According to HSE06 + one-dimensional multiphonon theory, C on O's site in α-quartz SiO2 (P3221) (net spin 2 μB at charge 0 and 1 μB at charge -1) (remark: from an extrapolated curve; depends on where the coupling is taken; such values missed their lab check badly, and real capture can be far faster) has a direct NMP electron capture cross section, 300 K, charge state 0 of 1.4e-18 cm², a direct NMP electron capture cross section, 150 K, charge state 0 of 8.4e-19 cm², a direct NMP electron capture cross section, 450 K, charge state 0 of 3.3e-18 cm², an electron capture coefficient C_n at 300 K by direct multiphonon capture, initial charge state 0 of 2.4e-11 cm³/s and an activation energy of the electron capture cross-section near 300 K, charge state 0 of 0.04 eV.